Calculated properties

When lead substituting for indium in rhombohedral InNiF₆ in R3̄ (1 in 4) is calculated with DFT-r2SCAN, the length of lattice vector a is 5.079 Å, the unit cell dimension c is 13.86 Å, the average nearest-neighbor distance at the 6-coordinate dopant site is 2.079 Å and the change in average atomic volume is 1.029 %.
We ran DFT-r2SCAN on monoclinic Ta₃Nb₈ in C2/m and found that its length of lattice vector a is 13.58 Å, its cell parameter along the b axis is 4.671 Å, its unit cell dimension c is 7.216 Å, its ρ_calc is 10.77 g/cc, its average distance from each atom to its closest neighbor is 2.836 Å and its lattice parameter β (conventional cell) is 120.0 deg.